olivine-type LiCdPO₄; r2SCAN meta-GGA; a-axis electron effective mass: 0.43 m₀; electron mass parallel to the b-axis: 0.43 m₀; electron effective mass along c: 0.58 m₀
SnClF (space group Pnma); r2SCAN+rVV10; a-axis electron effective mass: 0.51 m₀; electron mass parallel to the b-axis: 0.52 m₀; electron effective mass along c: 0.87 m₀
ordered RbSnSb₀.₅P₀.₅ (space group P3m1, no. 156); r2SCAN+rVV10; ab-plane effective electron mass: 0.21 m₀; electron effective mass along c: 0.90 m₀
CsCu₂F₇ (space group C2/c, no. 15); r2SCAN meta-GGA; a-axis electron effective mass: 16 m₀; effective mass of electrons along the ab-plane normal: 27 m₀
Tl2TcI4Cl2 (space group C2/m); r2SCAN+rVV10; electron mass parallel to the b-axis: 0.80 m₀; electron effective mass at 8° from the c axis: 1.1 m₀; mn* at 8° to the bc-plane normal: 3.0 m₀
C₃H₁₂Ga₂N₂Se₇ (space group P2₁, no. 4); r2SCAN+rVV10; electron mass parallel to the b-axis: 1.1 m₀; electron effective mass along a direction 22° from [101]: 1.2 m₀; electron effective mass along a direction 17° from [101̄]: 27 m₀
TlFeScCl6 (space group C2); r2SCAN+U+rVV10; electron effective mass along a direction 2° from [101]: 4.2 m₀; electron mass parallel to the b-axis: 22 m₀; electron effective mass along [101̄]: 29 m₀
LiZr(CO3)(PO4) (space group P21); r2SCAN meta-GGA; electron mass parallel to the b-axis: 2.5 m₀; a-axis electron effective mass: 6.2 m₀
CsAg₂Br₃ (space group Cmcm, no. 63); r2SCAN+rVV10; electron mass parallel to the b-axis: 0.33 m₀; a-axis electron effective mass: 0.36 m₀; electron effective mass along c: 0.40 m₀
AlVO4 (space group C2221); r2SCAN meta-GGA; electron effective mass along c: 4.0 m₀; a-axis electron effective mass: 4.2 m₀; electron mass parallel to the b-axis: 4.2 m₀
BeHBr (space group Cmc2₁, no. 36); r2SCAN+rVV10; a-axis electron effective mass: 0.29 m₀; electron mass parallel to the b-axis: 2.0 m₀; electron effective mass along c: 2.1 m₀
Mn₂FeCr₃O₈ (space group R3̄m, no. 166); r2SCAN+U; ab-plane effective electron mass: 19 m₀
K2SnI4 (space group Cmmm); r2SCAN+rVV10; electron effective mass along c: 0.26 m₀; a-axis electron effective mass: 2.5 m₀; electron mass parallel to the b-axis: 3.7 m₀
Tl₃CdFe₂F₉ (space group C2, no. 5); r2SCAN+U; electron effective mass along a direction 23° from [101]: 0.46 m₀; electron mass parallel to the b-axis: 0.47 m₀; electron effective mass along a direction 3° from [101̄]: 0.78 m₀
Ba3SbAs (space group P21/c); r2SCAN+rVV10; electron effective mass along a direction 10° from [101]: 0.80 m₀; electron effective mass along a direction 12° from [101̄]: 1.0 m₀; electron mass parallel to the b-axis: 2.1 m₀
ordered Rb₀.₅K₀.₅FeI₄ (space group C2/m, no. 12); r2SCAN+U+rVV10; electron mass parallel to the b-axis: 12 m₀; electron mass 14° off the a-axis: 34 m₀; electron effective mass at 14° from the normal to the ab plane: 49 m₀
PuBr2Cl3 (space group Cm); r2SCAN+rVV10; electron mass parallel to the b-axis: 2.7 m₀; effective mass of electrons along the ab-plane normal: 9.1 m₀; a-axis electron effective mass: 11 m₀
K2AgPu2S6 (space group C2/m); r2SCAN+rVV10; electron mass parallel to the b-axis: 1.0 m₀; a-axis electron effective mass: 3.8 m₀
Sr₂SnIrO₆ (space group P2₁/c, no. 14); r2SCAN meta-GGA; electron effective mass at 9° from the c axis: 4.2 m₀; electron mass parallel to the b-axis: 16 m₀; mn* at 9° to the bc-plane normal: 20 m₀
WO(PO4) (space group P212121); r2SCAN+U; a-axis electron effective mass: 0.44 m₀; electron effective mass along c: 48 m₀
C₂H₆N₂O (space group P2₁/c, no. 14); r2SCAN+rVV10; mn* at 15° to the bc-plane normal: 0.73 m₀; electron effective mass at 15° from the c axis: 0.79 m₀; electron mass parallel to the b-axis: 1.9 m₀
K2Y2NpO6 (space group C2/m); r2SCAN meta-GGA; electron mass parallel to the b-axis: 5.7 m₀; a-axis electron effective mass: 9.3 m₀
SnOF₂ (space group P2₁, no. 4); r2SCAN meta-GGA; electron mass parallel to the b-axis: 0.33 m₀; electron mass transverse to that direction: 0.38 m₀
HoTmO₂(OH)₂ (space group Pm, no. 6); r2SCAN meta-GGA; electron mass parallel to the b-axis: 0.39 m₀; electron effective mass perpendicular to the bc plane: 0.48 m₀; electron effective mass along c: 0.54 m₀